DFT results

| Compound | Symmetry | Case | Theory | Remark | Result |
|---|---|---|---|---|---|
| gaseous FeCp(NH2)⁺ | - | quartet, cation of: amido(cyclopentadienyl)iron | ωB97M-V//ωB97X-D3(BJ) | a structure keeps a stray imaginary mode | electronic energy of the S = 1/2 state relative to the S = 3/2 state 0.17 eV; spin-state splitting E_sextet − E_quartet (no ZPE) 0.26 eV |
| V + Mn system (two neutral atoms in free space) | - | unrestricted formalism, lowest electronic state obtained | scalar-relativistic r2SCAN | - | S² expectation value at an internuclear distance of 0.5 Å 2.03; S² expectation value at an internuclear distance of 0.6 Å 0.00; S² expectation value at an internuclear distance of 0.7 Å 0.00; S² expectation value at an internuclear distance of 0.8 Å 0.00; S² expectation value at an internuclear distance of 0.9 Å 0.00; S² expectation value at an internuclear distance of 1 Å 0.00 |
| electron-impact ion-pair formation from gas-phase GaBrI giving GaBr⁺ and I⁻ | - | - | r2SCAN-D4//ωB97X-D3(BJ) | not checked against measurements | thermodynamic threshold energy at 0 K 7.72 eV |
| a-TiO₂ (4.1 OH/nm²) | - | reaction [C5H6N]* + Ru(tmm)(CO)3 → [C5H6N]Ru(tmm)(CO)2* + CO (Ru(tmm)(CO)3 = tricarbonyl(trimethylenemethane)ruthenium) at a full inhibitor layer of pyridine (bound by pyridine + H* → C5H6N*; 1.4 per nm²), less one molecule per cell,, A = 1.46 nm² per cell | r2SCAN+rVV10 | not checked against measurements; a product has no bond to the surface, and might desorb; one patch of a glass that a learned potential made | ΔE, separated reactants → adsorbed products 1.16 eV; reaction energy from the separated reactants to the separated products 1.43 eV |
| Si₀.₅Ge₀.₅(100) with Si–OH and Ge–H on every dimer, alternating between the two sides of the row | - | etch step (*Ge)(*GeH)(*Si)Si(OH) + HF(g) + HF(g) → (*Ge)(*GeH)SiF(OH) + *SiH + HF(g) (HF breaking the Si-Si back bond, with a second HF as the proton's relay), initial d(Si–O) = 1.66 Å, d(Si–Si) = 2.36 Å, d(Si–Ge) = 2.40 and 2.47 Å at the reacting Si, 2.36 Å bond cleaved, 1.22 nm² supercell | transition-state theory on HSE06-D3(BJ)//r2SCAN+rVV10 | r2SCAN+rVV10 missed its lab check on barriers; one random arrangement of the alloy | log10(k/s⁻¹) for barrier crossing from the adsorbed state at 25 °C -13.6; log10(k/s⁻¹) for barrier crossing from the adsorbed state at 250 °C -2.3; log10(k/s⁻¹) for barrier crossing from the adsorbed state at 600 °C 3.8 |
| dissociation of MoOS into MoO and S in the gas phase | - | - | r2SCAN-D4//ωB97X-D3(BJ) | not checked against measurements | bond strength (BDE, 0 K) 4.92 eV |
| bare W(110) against amorphous Si₃N₄ having 4.3 NH₂ and 4.3 NH sites per nm² | - | initial uptake of (cyclopentadienyl)trimethoxohafnium after the inhibitor (dimethylamino)trimethylsilane (100 Pa; a layer with a one-molecule gap in each cell wherever it stays), under 10 Pa of precursor | transition-state theory on r2SCAN+rVV10 (no better than guessing on published processes) | this method missed its lab check on sticking probabilities; first steps on ideal surfaces, not a film's selectivity; one patch of a glass that a learned potential made; the slab has a lower form; this approach missed its lab check on selectivity; uptake on W(110) may be too high | decadic logarithm of the uptake rate ratio r(W(110))/r(Si₃N₄) at 150 °C 3.4; decadic logarithm of the uptake rate ratio r(W(110))/r(Si₃N₄) at 250 °C 3.9; decadic logarithm of the uptake rate ratio r(W(110))/r(Si₃N₄) at 350 °C 4.6 |
| beta-Si₃N₄ | P6₃/m | As_Si, spin-polarized, total moment 1 μB at charge state 0 and 0 μB at charge state -1, not the lowest-energy structure but a metastable one at charge state -1 | r2SCAN | one charge is never the lowest (negative U); such energies were too low in their lab check | vertical luminescence energy for conduction-band electron capture, initial defect charge 0 0.97 eV; vertical photoionization energy for electron emission from charge state -1 3.46 eV; vertical emission energy for radiative hole capture at charge state -1 1.52 eV; Franck-Condon photoionization energy for hole release from charge 0 4.02 eV |
| self-trapped holes (a peroxide at charge +2) in amorphous InGaZnO4 (cooled at 270 K/ps) | - | on atoms within a few Å of an O site at the top of the valence band, originally bonded to Ga at 1.86 Å, Zn at 1.93 Å, In at 2.09 Å | HSE06 | a learned potential made the glass; not checked against measurements, and a related check on crystals missed; one site in one model | (2+/0) CTL below the CBM 1.82 eV; (2+/0) CTL above the VBM 0.80 eV |
| the Lu adatom on Al-terminated L12 Al3Lu(110) | - | ideal cut, lowest-energy termination | PBEsol | not checked against measurements; its lowest form is Lu on Al's site plus Al adatom; this ideal face wouldn't be stable in equilibrium | effective formation energy (stoichiometric bulk reference, 300 °C) 0.85 eV |
| SiOCH model surface of methylated a-SiO₂ (2.8 Si-CH₃/nm², 1.4 OH/nm²) | - | reaction O-H* + Ru(PhEt)(Et-chd) → O-Ru(PhEt)(Et-chd·H)* (Ru(PhEt)(Et-chd) = (1-ethyl-1,4-cyclohexadiene)(ethylbenzene)ruthenium) at a full inhibitor layer of (dimethylamino)trimethylsilane (bound by SiMe3(NMe2) + H* → SiC3H9* + C2H7N; 0.7 per nm²), supercell area 1.45 nm², p_gas = 10 Pa | transition-state theory on r2SCAN+rVV10 | not checked against measurements; a spectator ligand has slipped on or left its metal; one patch of a glass that a learned potential made; the slab may have a lower form; with estimated vibrations | log10(k_rev/s⁻¹) at 250 °C -0.2 |
| polar Pca2₁ Hf₀.₅Zr₀.₅O₂ with cation-site fractions of 12.5% Al and 12.5% Nb | - | fully relaxed, single Hf₁₂Zr₁₂Al₄Nb₄O₆₄ SQS | r2SCAN+rVV10 | - | V per cation 32.95 Å³; mean polar shift of the anions from ideal fluorite positions 0.213 angstrom |